DFT results

LaAlO3 in the amorphous state, reaction La-O + CH3OH → La-OCH3 + H-O of one molecule with one La-O bond, at one 2.37 Å bond picked for a low product, with the attacked La bonded to 6 O, and the leaving O to 4 La at angles of 96°, 115° and 138° to the bond / r2SCAN on r2SCAN+rVV10 geometries (remark: the same calculation in r2SCAN+rVV10 missed its lab check on reaction energies; a learned potential made the glass; other bonds change too; the search is unsure in glasses with a metal; the molecule splits at another bond first; the attacked bond doesn't fully break) / reaction energy (from the free gas and the empty glass, negative if favourable): -0.86 eV
intermediate in the aqueous oxidation of the Si-Si bond of SiHF2-SiH3 (a cluster model of silicon) by peracetic acid with HF, 3 further explicit waters, etchant at 1 mol/L, its parts already together, multistep oxidation; at this point: adduct / B3LYP-D4/C-PCM / Si-Si distance (bond to the leaving group): 2.351 Å / Si-O distance (new bond): 1.919 Å / angle between the new bond and the bond to the leaving group: 93 degrees
interstitial Ni in a bond-switching model of normal-density amorphous SiO2, charge -1, Fermi level at mid-gap, mean over cells' lowest sites / HSE06 on r2SCAN geometries (remark: not checked against measurements; the glass is a bond-switching model) / solution energy (against a free Ni atom): 1.02 eV
antimonselite (Sb2Se3), Na interstitial (Na_i) / r2SCAN+rVV10 / Bader charge of the Na atom (defect charge +1): 0.84 e
zinc-blende InP, Be–Se complex (Be_In–Se_P), charge 0, C3v symmetry, local vibrational mode: the highest of 4, 2-fold degenerate / RPBE at r2SCAN's lattice / harmonic wavenumber (64-site cell, one k-point): 504 cm-1
transition state of the gas-phase ligand exchange Pt(CH3)2(cod) + SiH(CH3)3 → PtH(CH3)(cod) + Si(CH3)4, singlet path, step 1 of 2; cod: 1,5-cyclooctadiene / ωB97X-D3(BJ) / Si-C distance (bond that the reaction forms): 3.34 Å / Si-C Mayer bond order (bond that the reaction forms): 0.02
Ru(0001) with no preadsorbed species, gain peak (mostly the antisymmetric C-H stretch of CH3 bonded to C; the higher in wavenumber of 2 such) in the infrared difference spectrum (after less before, reacting groups only, field normal to the surface, 20 cm-1 line width) of the step ZnEt2 → ZnEt* + Et*, 1.0 nm² cell / r2SCAN+rVV10 (remark: not checked against measurements; the product may have lower forms) / infrared intensity gained (per cell, as that of one line of the same height): 3.7 km/mol
amorphous Ga-Zn-O with Ga:Zn = 1:5, Ga atom (neighbours O at 1.82, 1.83, 1.87 and 1.89 Å; nearest metal Zn at 2.63 Å), defect-free, quenched sample 5 / LAK ΔSCF on r2SCAN geometries (remark: not checked against measurements; a learned potential made the glass) / core-level Ga 2p binding-energy shift (relative to its element's mean in the defect-free film): 0.04 eV
polar orthorhombic (Pca21) HfO2 with La on 6.25% of the cation sites and compensating vacancies on 1.56% of the O sites, (111) film at 0% biaxial strain, one quasi-random Hf30La2O63 cell, uniform polarization reversal through the tetragonal structure / r2SCAN+rVV10 (remark: not checked against measurements; the tetragonal structure is distorted) / switching barrier: 73.2 meV per formula unit / energy of the reversed state relative to the start, with the dopants left in place: 48.4 meV per formula unit / spontaneous polarization (half the charge switched along c): 47.8 μC/cm² / spontaneous polarization (normal to the film): 27.8 μC/cm²
hafnon (HfSiO4), P–Ti complex (P_Si–Ti_Hf), charge -1, spin 1, about Cs symmetry, nucleus: Si with 4 O at 1.60 to 1.63 Å, 3.51 Å from the atom with the most spin / r2SCAN on HSE06 geometries (remark: the isotropic part lacks core polarization) / isotropic ²⁹Si hyperfine coupling a: -5.33 MHz / axial ²⁹Si hyperfine coupling b (A∥ = a + 2b): -0.33 MHz
Ge on W's site in amorphous W36Si14N50, mean over sites / RPBE on r2SCAN geometries (remark: not checked against measurements; a learned potential made the glass; only 1 site gave a value; sites were chosen for an easy hop of the host's atom) / binding energy to a neighbouring W vacancy (positive if they attract): 0.42 eV
F interstitial in amorphous In-Zn-O (In:Zn = 5:1), at a site where it rests at charge -1 as a fluoride ion, with F bonded to In at 2.16 Å, In at 2.24 Å, In at 2.27 Å, Fermi level at the conduction band minimum, against ½F2 / HSE06 (remark: a learned potential made the glass; not checked against measurements; one site in one model; includes a lasting rearrangement of the glass) / formation energy (charge -1): -2.74 eV